{"compound": "Mg3Si6P8", "space_group": "P4332, #212", "system": "missing Si atom, in the growth that favours it most", "method": "r²SCAN with HSE06 band edges", "remark": "further charges may be stable", "formation energy with Fermi level at valence band top (charge -4) [eV]": 12.05}